Simulation summary

1. MgMoRu2 (P4/mmm): r2SCAN C_abs/V of a small sphere in water (400–700 nm) 8.1 μm²/μm³, C_abs/V of a small sphere in water (700–1350 nm) 2.9 μm²/μm³
2. Co2TiZr (Fm-3m): r2SCAN C_abs/V of a small sphere in water (400–700 nm) 10 μm²/μm³, C_abs/V of a small sphere in water (700–1350 nm) 6.6 μm²/μm³
3. Au2Cu3Si (Cm): r2SCAN C_abs/V of a small sphere in water (400–700 nm) 19 μm²/μm³, C_abs/V of a small sphere in water (700–1350 nm) 3.6 μm²/μm³
4. Ti5Ir4Zn (P4/mmm): r2SCAN C_abs/V of a small sphere in water (400–700 nm) 11 μm²/μm³, C_abs/V of a small sphere in water (700–1350 nm) 6.3 μm²/μm³
5. Cu2GaLa (P63/mmc): r2SCAN C_abs/V of a small sphere in water (400–700 nm) 24 μm²/μm³, C_abs/V of a small sphere in water (700–1350 nm) 5.4 μm²/μm³
6. AgAuCuMg (F-43m): r2SCAN C_abs/V of a small sphere in water (400–700 nm) 28 μm²/μm³, C_abs/V of a small sphere in water (700–1350 nm) 0.72 μm²/μm³
7. AgMg6Pt2 (P-3m1): r2SCAN C_abs/V of a small sphere in water (400–700 nm) 22 μm²/μm³, C_abs/V of a small sphere in water (700–1350 nm) 4.0 μm²/μm³
8. Ti4C3P (R-3m): r2SCAN C_abs/V of a small sphere in water (400–700 nm) 12 μm²/μm³, C_abs/V of a small sphere in water (700–1350 nm) 5.5 μm²/μm³
9. SrTl (Pm-3m): r2SCAN C_abs/V of a small sphere in water (400–700 nm) 34 μm²/μm³, C_abs/V of a small sphere in water (700–1350 nm) 4.6 μm²/μm³
10. AuV7 (I4/mmm): r2SCAN C_abs/V of a small sphere in water (400–700 nm) 11 μm²/μm³, C_abs/V of a small sphere in water (700–1350 nm) 3.4 μm²/μm³
11. CInNTi3 (P-3m1): r2SCAN C_abs/V of a small sphere in water (400–700 nm) 15 μm²/μm³, C_abs/V of a small sphere in water (700–1350 nm) 5.2 μm²/μm³
12. Ag2Ga3 (C2/c): r2SCAN C_abs/V of a small sphere in water (400–700 nm) 10 μm²/μm³, C_abs/V of a small sphere in water (700–1350 nm) 2.6 μm²/μm³
13. Ba3InGaGe2 (Imm2): r2SCAN C_abs/V of a small sphere in water (400–700 nm) 13 μm²/μm³, C_abs/V of a small sphere in water (700–1350 nm) 4.6 μm²/μm³
14. Au4Sc3Si2 (C2/m): r2SCAN C_abs/V of a small sphere in water (400–700 nm) 16 μm²/μm³, C_abs/V of a small sphere in water (700–1350 nm) 6.1 μm²/μm³
15. Al3Cu4 (R-3): r2SCAN C_abs/V of a small sphere in water (400–700 nm) 9.4 μm²/μm³, C_abs/V of a small sphere in water (700–1350 nm) 4.5 μm²/μm³
16. InMg7 (I4/mmm): r2SCAN C_abs/V of a small sphere in water (400–700 nm) 5.5 μm²/μm³, C_abs/V of a small sphere in water (700–1350 nm) 1.3 μm²/μm³
17. GaIrTi2 (F-43m): r2SCAN C_abs/V of a small sphere in water (400–700 nm) 8.3 μm²/μm³, C_abs/V of a small sphere in water (700–1350 nm) 1.0 μm²/μm³
18. Sr2Pd3AlSn4 (P-4m2): r2SCAN C_abs/V of a small sphere in water (400–700 nm) 24 μm²/μm³, C_abs/V of a small sphere in water (700–1350 nm) 7.1 μm²/μm³
19. Ti5WRu6 (Immm): r2SCAN C_abs/V of a small sphere in water (400–700 nm) 6.3 μm²/μm³, C_abs/V of a small sphere in water (700–1350 nm) 3.7 μm²/μm³
20. In4LaMg3 (P4/mmm): r2SCAN C_abs/V of a small sphere in water (400–700 nm) 12 μm²/μm³, C_abs/V of a small sphere in water (700–1350 nm) 2.4 μm²/μm³
21. Cu4Mg3Zr (R-3m): r2SCAN C_abs/V of a small sphere in water (400–700 nm) 21 μm²/μm³, C_abs/V of a small sphere in water (700–1350 nm) 4.4 μm²/μm³
22. CCrSr (P4/nmm): r2SCAN+rVV10 C_abs/V of a small sphere in water (400–700 nm) 23 μm²/μm³, C_abs/V of a small sphere in water (700–1350 nm) 10 μm²/μm³
23. In3Mg4Rh (P4/mmm): r2SCAN C_abs/V of a small sphere in water (400–700 nm) 11 μm²/μm³, C_abs/V of a small sphere in water (700–1350 nm) 2.2 μm²/μm³
24. Al8RhSc2 (P4/mmm): r2SCAN C_abs/V of a small sphere in water (400–700 nm) 12 μm²/μm³, C_abs/V of a small sphere in water (700–1350 nm) 4.9 μm²/μm³
25. Zn3Zr5 (Cmmm): r2SCAN C_abs/V of a small sphere in water (400–700 nm) 16 μm²/μm³, C_abs/V of a small sphere in water (700–1350 nm) 4.2 μm²/μm³
26. Pd2Zn2In (P4/mbm): r2SCAN C_abs/V of a small sphere in water (400–700 nm) 20 μm²/μm³, C_abs/V of a small sphere in water (700–1350 nm) 5.1 μm²/μm³
27. InLaRu (C2/m): r2SCAN C_abs/V of a small sphere in water (400–700 nm) 14 μm²/μm³, C_abs/V of a small sphere in water (700–1350 nm) 4.1 μm²/μm³
28. Y3Au2Zn (P4/mmm): r2SCAN C_abs/V of a small sphere in water (400–700 nm) 25 μm²/μm³, C_abs/V of a small sphere in water (700–1350 nm) 7.4 μm²/μm³
29. Co3Fe2Mn (P4/mmm): r2SCAN C_abs/V of a small sphere in water (400–700 nm) 12 μm²/μm³, C_abs/V of a small sphere in water (700–1350 nm) 4.7 μm²/μm³
30. AlHfPtRh (I-4m2): r2SCAN C_abs/V of a small sphere in water (400–700 nm) 12 μm²/μm³, C_abs/V of a small sphere in water (700–1350 nm) 3.8 μm²/μm³
31. CuGa3La2 (Pmm2): r2SCAN C_abs/V of a small sphere in water (400–700 nm) 19 μm²/μm³, C_abs/V of a small sphere in water (700–1350 nm) 8.3 μm²/μm³
32. La3PdPtRhSn3 (P-6): r2SCAN C_abs/V of a small sphere in water (400–700 nm) 13 μm²/μm³, C_abs/V of a small sphere in water (700–1350 nm) 3.6 μm²/μm³